formula; case; method; remark; added area-specific resistance vs. the undoped boundary [fΩ m²]; ASR (area-specific resistance) [fΩ m²]; 1 − T̄ (T̄ = mean electron transmission probability) [%]; conductance per area from the Landauer formula [×10¹⁵ S/m²]
Ti impurity in a Σ3 [1-10](112) symmetric tilt boundary of FCC Ir; replacing Ir, 1.38 solute atoms per nm²; LAK + Landauer transport; "the same calculation in r2SCAN missed its lab check on pure metals' clean boundaries; the solute hardly binds there; the solute's site lies off the boundary plane; may not be converged"; 0.086; 0.689; 57.5; 0.8342